formula  case  theory  remark  binding energy (positive if bound) relative to interstitial F 5.2 Å into the amorphous Al2O3 (Fermi level at mid-gap of GaN) [eV]  binding energy (positive if bound) relative to interstitial F 5.2 Å into the amorphous Al2O3 (Fermi level at the CBM of GaN) [eV]
an O vacancy with added F near the interface of Al2O3 on GaN(0001)  1.1 Å into the amorphous Al2O3 from interface 2, the N face, (000-1), of GaN against Al2O3  hybrid DFT (HSE06)  one site in one model; the defect moves or rebonds away from this site; not checked against measurements  3.11  -0.10